A Sr atom occupying a K lattice site in K2TaNbO6 [Imm2] (1 in 8) was studied in HSE06 hybrid DFT, where its calculated largest spacing between adjacent energy levels near the Fermi level equals 3.233 eV and its calculated E_gap (HOMO-LUMO) equals 0.000 eV. Experiment gives undoped KTa0.5Nb0.5O3 (alloy) a band gap of 3.6 eV.
A Ge atom occupying a Ga lattice site in Rh3NiGa2 [P4/mmm] (1 in 8) was studied in DFT-LDA, where its near-Fermi-level density of states (DOS, window half-width ≈ 0.4 eV) equals 0.967 states/eV per atom, its spin polarization around the Fermi energy equals -32.21 %, its M_tot per cell equals 4.271 μB and its largest atomic spin magnetic moment equals 0.647 μB.